revTPSS gives Pb7O4(BO3)Br3 [C2/c] an enthalpy of formation of -1.29 eV per atom.
r2SCAN+D4 predicts that alpha-ferric oxide (remark: in its own antiferromagnetic order) has a magnetic moment of 0.00 μB/atom. Experimentally, it has a saturation moment per atom of 0.002 μB (α (hematite), in a saturating field, along perpendicular to [111], weak ferromagnetic moment of canted antiferromagnet).